Q: What does PBEsol on r2SCAN geometries give for Os on Ti's site at the top of the slip by 1/3[-12-10] on (10-10) in Ti (P63/mmc) (remark: not checked against measurements; a lower structure may be missing)?
A: The E_seg at the site nearest the fault plane, negative for binding is -0.404 eV and the E_seg at the most stable site near the fault, negative for binding is -0.586 eV.

Q: What does rev-vdW-DF2 give for the ScSi(010) slab with one Hf atom substituted at the Si site 0.4 Å below its Sc-terminated surface (in the c < a < b setting) (remark: this method missed its lab check on pure metals; run without spin, though it may be magnetic; reference state: run without spin, though it may be magnetic)?
A: The segregation energy relative to the equivalent site 5.4 Å below the surface (negative if this site is favored) is -0.55 eV.

Q: What does RPBE on rescaled rev-vdW-DF2 geometries give for a single Nb_Ti substitution 2.2 Å below the (100) surface of TiN (remark: the same calculation in rev-vdW-DF2 missed its lab check on pure metals; run without spin, though it may be magnetic; reference state: run without spin, though it may be magnetic)?
A: The segregation energy relative to the equivalent site 4.2 Å below the surface (negative if this site is favored) is -0.02 eV.

Q: What does RPBE on r2SCAN geometries give for Ta on Ru's site at the antiphase boundary on (110) in RuAl (Pm-3m) (with a shift of 1/2[1-11], after sliding sideways from the ideal structure) (remark: not checked against measurements; the reference site may not be converged)?
A: The E_seg at the site nearest the fault plane, negative for binding is -0.112 eV and the ΔE_seg at the r2SCAN-preferred site near the fault (not the lowest-energy site in the present method), negative if bound is -0.031 eV.

Task: estimate the PBEsol on r2SCAN geometries result for substitutional Cu on the Zr site at the coherent (111) twin boundary with the mirror plane on the cation layer in cubic zirconium nitride (ZrN) (#225) (remark: not checked against measurements; the reference site may not be converged; a lower structure may be missing).
Answer: E_seg at the site nearest the fault plane, negative for binding 0.493 eV and E_seg at the most stable site near the fault, negative for binding 0.043 eV

Q: What does BEEF-vdW on rescaled rev-vdW-DF2 geometries give for substitutional S at a top-layer Al site of the Al-terminated NiAl(100) surface (remark: the same calculation in rev-vdW-DF2 missed its lab check on pure metals; metastable, as the impurity lies over 1 eV lower away from the site)?
A: The segregation energy relative to the equivalent site 5.7 Å below the surface (negative if this site is favored) is -2.45 eV.

Q: What does BEEF-vdW on rescaled rev-vdW-DF2 geometries give for a single Rh-for-Ni substitution in the outermost atomic layer of the Ni-terminated (100) facet of δ-Ni2Si (axis convention b < a < c) (remark: the same calculation in rev-vdW-DF2 missed its lab check on pure metals; run without spin, though it may be magnetic)?
A: The segregation energy relative to the equivalent site 4.4 Å below the surface (negative if this site is favored) is 0.08 eV.

Task: estimate the HSE06 on r2SCAN geometries result for Fe solute atom at an B lattice site, coherent TB on (111), in cubic boron arsenide (BAs) (#216) (ortho-twin, in the 0 charge state) (remark: not checked against measurements; this method finds another magnetic state).
Answer: E_seg at the site nearest the fault plane, negative for binding -0.112 eV and ΔE_seg at the r2SCAN-preferred site near the fault (not the lowest-energy site in the present method), negative if bound -0.042 eV

Task: estimate the RPBE on rescaled r2SCAN geometries (VASP) result for interstitial H at the coherent twin boundary on (111) in Au (Fm-3m) (remark: not checked against measurements).
Answer: defect–fault interaction energy at the energetically preferred fault site, negative if attractive -0.025 eV

Q: What does rev-vdW-DF2 give for As in place of one Zr atom 4.3 Å below the Si-terminated ZrSi2(021) surface (axes c < a < b) (remark: this method missed its lab check on pure metals; reference state: metastable, as a structure with a displaced host atom lies lower)?
A: The segregation energy relative to the equivalent site 4.6 Å below the surface (negative if this site is favored) is 0.21 eV.

Q: What does DFT (r2SCAN) give for copper on an osmium site at an I2-type (0001) stacking fault in hexagonal osmium (Os) (#194) (remark: not checked against measurements; the reference site may not be converged)?
A: The E_seg at the site nearest the fault plane, negative for binding is -0.449 eV.

Task: estimate the PBEsol on rescaled r2SCAN geometries (VASP) result for Li in an interstitial site at the intrinsic (111) stacking fault in cubic indium arsenide (InAs) (#216) (in the q = +1 charge state) (remark: not checked against measurements; uncertain by about 0.005 eV from the potential step across the fault).
Answer: minimum segregation energy over sites in the planar fault, for the side of the polar fault on which the defect has the lower energy, negative if bound to the fault 0.120 eV and minimum segregation energy over sites near the planar fault, for the side of the polar fault on which the defect has the lower energy, negative if bound to the fault -0.002 eV

Task: estimate the r2SCAN (VASP) result for zinc on a cadmium site at an I2-type (0001) stacking fault in hexagonal cadmium selenide (CdSe) (#186) (in the q = 0 charge state) (remark: not checked against measurements).
Answer: E_seg at the site nearest the fault plane, negative for binding -0.006 eV, E_seg at the most stable site near the fault, negative for binding -0.007 eV and change in the fault energy per 1% of sites (of the Cd sites, estimated for a dilute random solution) -0.2 mJ/m²

Task: estimate the PBEsol on r2SCAN geometries result for Ag on Nb's site at the coherent twin boundary on (112) in Nb (Im-3m) (after sliding sideways from the ideal structure) (remark: not checked against measurements; the reference site may not be converged).
Answer: E_seg at the site nearest the fault plane, negative for binding -0.060 eV

Task: estimate the PBEsol on r2SCAN geometries result for N_Si at the ISF on the (111) plane in cubic silicon (Si) (#227) (defect charge 0, associated charge carrier included, high-doping limit) (remark: not checked against measurements).
Answer: E_seg at the site nearest the fault plane, negative for binding -0.074 eV

Task: estimate the PBEsol on r2SCAN geometries result for Br_S at the ISF on the (111) plane in cubic zinc sulfide (ZnS) (#216) (in the q = +1 charge state) (remark: not checked against measurements).
Answer: dopant segregation energy at the site closest to the fault plane, taken from the side of the polar fault with the lower dopant energy, negative values meaning segregation is favored -0.001 eV and minimum segregation energy over sites near the planar fault, for the side of the polar fault on which the defect has the lower energy, negative if bound to the fault -0.011 eV

Q: What does BEEF-vdW on rescaled rev-vdW-DF2 geometries give for Pd substituting for one Co atom at a depth of 0.1 Å in Co/Si-terminated CoSi(100) (remark: the same calculation in rev-vdW-DF2 missed its lab check on pure metals)?
A: The segregation energy relative to the equivalent site 4.3 Å below the surface (negative if this site is favored) is -1.40 eV.

Task: estimate the r2SCAN+rVV10 on rescaled rev-vdW-DF2 geometries result for S in place of one Ta atom 0.6 Å below the N-terminated ε-TaN(10-11) surface (S relaxes off the site) (remark: the same calculation in rev-vdW-DF2 missed its lab check on pure metals; metastable, as the impurity lies over 1 eV lower away from the site; reference state: metastable, as a structure with a displaced host atom lies over 1 eV lower).
Answer: segregation energy relative to the equivalent site 3.7 Å below the surface (negative if this site is favored) -6.50 eV

Task: estimate the RPBE on r2SCAN geometries result for Ru substituting for W at the unstable stacking fault for 1/2[11-1] slip on (112) in cubic tungsten (W) (#229) (remark: not checked against measurements).
Answer: E_seg at the site nearest the fault plane, negative for binding -0.918 eV